DFT results

Within RPBE on r2SCAN geometries, the recoil ejection of SiH3 from the surface of Si(110), with one H on each top Si atom, then modified (added H: 9.6 per nm²) (kick along the outward normal to the group SiH3 as a whole, which has 1 Si-Si bond to the surface and whose Si lies 2.44 Å below the highest atom, 1.25 nm² cell at 0 K) (remark: the same calculation in r2SCAN missed its lab check on differences between elements' cohesive energies) is found to have a frozen-fragment dissociation energy for loss of neutral SiH3 of 2.85 eV.
The recoil ejection of Ge from the surface of pristine Ge(100) in the p(2×2) buckled-dimer reconstruction after an uptake of 3.1 O atoms nm⁻² (kick along the outward normal to the Ge atom, which has 1 Ge-Ge and 3 Ge-O bonds to the surface and is outermost, 1.28 nm² cell at 0 K) was studied in RPBE on r2SCAN geometries (remark: the same calculation in r2SCAN missed its lab check on differences between elements' cohesive energies), where its rigid dissociation energy for loss of neutral Ge (no atoms relaxed) equals 6.18 eV.
Within r2SCAN+rVV10 on r2SCAN geometries, the recoil ejection of Br from the surface of hydroxylated monoclinic HfO2(-111) surface (terminal OH 2.3 nm⁻², bridging OH 2.3 nm⁻²) after OH-to-Br substitution of 3.1 nm⁻² (Br knocked outward at 0° to the surface normal, starting 0.29 Å below the highest atom, 2 Br-Hf bonds to the substrate, 1.31 nm² supercell at 0 K) (remark: not checked against measurements) is found to have a rigid dissociation energy for loss of neutral Br (no atoms relaxed) of 5.31 eV.
Within r2SCAN+rVV10 on r2SCAN geometries, the recoil ejection of F from the surface of initially clean Al(111) with 7.3 F atoms added per nm² (topmost F, bonded to 1 surface Al atom, initial velocity along the outward normal, 0.83 nm² supercell, T = 0 K) (remark: the same calculation in r2SCAN missed its lab check on differences between elements' cohesive energies) is found to have a rigid dissociation energy for loss of neutral F (no atoms relaxed) of 7.02 eV.
The recoil ejection of CuCl from the surface of initially clean Cu(100) with 7.9 Cl atoms added per nm² (outward normal recoil on the CuCl moiety as a whole, bridging ligands shared with neighbours included, surface coordination 8 Cu-Cu/1 Cu-Cl/3 Cl-Cu, Cu 1.66 Å down from the highest atom, 1.01 nm² surface cell, 0 K) was studied in r2SCAN+rVV10 on r2SCAN geometries (remark: the same calculation in r2SCAN missed its lab check on differences between elements' cohesive energies), where its frozen-fragment dissociation energy for loss of neutral CuCl equals 5.05 eV.
The recoil ejection of F from the surface of initially bare Mo(110), then modified (added F: 14.3 per nm²) (kick along the outward normal to the F atom, which has 2 F-Mo bonds to the surface and is outermost, 0.84 nm² cell at 0 K) was studied in PBEsol on r2SCAN geometries (remark: the same calculation in r2SCAN missed its lab check on differences between elements' cohesive energies), where its rigid dissociation energy for loss of neutral F (no atoms relaxed) equals 5.45 eV.
Within r2SCAN+rVV10 on r2SCAN geometries, the recoil ejection of F from the surface of initially bare α-Al2O3(0001), then modified (added HF: 0.7 per nm²) (topmost F, bonded to 1 surface Al atom, initial velocity along the outward normal, 1.37 nm² supercell, T = 0 K) (remark: not checked against measurements) is found to have a rigid dissociation energy for loss of neutral F (no atoms relaxed) of 7.33 eV.